Computed values

HSE06 on r2SCAN geometries gives a Zn atom (neighbours O at 1.91, 1.94 and 1.94 Å; nearest metal In at 2.99 Å; 2.21 Å from the defect) at an O vacancy (charge +1; the missing O was bonded to 2 In and 2 Zn; nearest metals In at 1.7 Å, Zn at 2.2 Å, Zn at 2.5 Å, In at 2.6 Å and Zn at 2.9 Å) in In-Zn-O in the amorphous phase (In:Zn at. ratio 1:2) (remark: a learned potential made the glass; it may ionize in a larger cell; this form is never the stable one in HSE06) a s-like net spin within the atom's PAW radius of 0.014 electrons, a np↑ − np↓ within the atomic PAW sphere of 0.027 electrons and an atomic d spin population ρd within the PAW radius of 0.014 electrons. r2SCAN meta-GGA predicts that a Ga atom (neighbours O at 1.83, 1.87 and 1.95 Å; nearest metal Ga at 2.76 Å; 1.83 Å from the defect) with the most spin in its sphere at an O vacancy (charge +1; the missing O was bonded to 3 In and 1 Ga; nearest metals Ga at 1.8 Å, In at 2.3 Å, In at 2.5 Å, In at 2.7 Å and Ga at 3.3 Å) in amorphous InGaZnO4 of low density (5.53 g/cm³) (remark: a learned potential made the glass; this form is never the stable one in HSE06) has a s-like net spin within the atom's PAW radius of 0.147 electrons, a np↑ − np↓ within the atomic PAW sphere of 0.129 electrons and an atomic d spin population ρd within the PAW radius of -0.002 electrons. LAK on r2SCAN geometries gives an O atom (neighbours Zn at 1.96 Å (which has 4 O), In at 2.10 Å (4 O), In at 2.16 Å (6 O), Ga at 2.19 Å (5 O); 3.34 Å from the defect) at an O vacancy (charge +1; the missing O was bonded to 1 In and 3 Zn; nearest metals Zn at 1.8 Å, In at 2.0 Å, Zn at 2.5 Å, Zn at 2.8 Å and Zn at 3.7 Å) in In-Ga-Zn oxide (amorphous, 5:1:6 metal atomic ratio) (remark: a learned potential made the glass; it may ionize in a larger cell; this form is never the stable one in HSE06) a s-like net spin within the atom's PAW radius of 0.007 electrons and a np↑ − np↓ within the atomic PAW sphere of 0.102 electrons. HSE06 on r2SCAN geometries predicts that a Zn atom (neighbours O at 1.97, 2.01, 2.01 and 2.05 Å; H at 1.76 Å; nearest metal Zn at 2.97 Å; 1.76 Å from the defect) at interstitial H (charge 0; as H on metal; nearest metals Zn at 1.8 Å, Zn at 2.4 Å, Zn at 2.4 Å, Zn at 2.7 Å and Zn at 3.1 Å) in In-Ga-Zn oxide (amorphous, 1:1:2 metal atomic ratio) (remark: a learned potential made the glass; this form is never the stable one in HSE06) has a s-like net spin within the atom's PAW radius of -0.012 electrons, a np↑ − np↓ within the atomic PAW sphere of 0.003 electrons and an atomic d spin population ρd within the PAW radius of 0.064 electrons.